{"compound": "monoclinic GeSbTe3", "space_group": "No. 11", "system": "at a pressure of 0.5 GPa", "method": "rVV10", "remark": "without LO-TO splitting", "highest Γ-point phonon frequency [cm-1]": 169}